{"formula": "wz-GaN with a cation-site Sc concentration of 8.33%", "case": "(0001)-oriented film at +1% biaxial strain, single Ga₄₄Sc₄N₄₈ special quasirandom structure, lowest unconstrained polarization-switching path found for 48 formula units", "xc": "HSE06 on r2SCAN+rVV10 geometries", "remark": "not checked against measurements", "energy barrier for polarization reversal [meV per formula unit]": 99.7}
{"formula": "bare Ge(100), with buckled dimers (p(2×2))", "case": "surface Ge atom (bonded to 3 Ge, and to F of the adsorbate; 0.5 Å below the adsorbate-free surface's top heavy atom; one of 2 alike) beside reacted F2 (split into 2 × F (on Ge)), coverage 0.78 per nm²", "xc": "HSE06 ΔSCF on r2SCAN+rVV10 geometries", "remark": "a 3p hole stands in for the 3d one; other products may be lower", "germanium 3d5/2 ionisation energy referred to the adsorbate-free surface's vacuum level after calibration against a single measured line [eV]": 34.38, "Ge 3d5/2 core-level shift with respect to the substrate line [eV]": 0.56}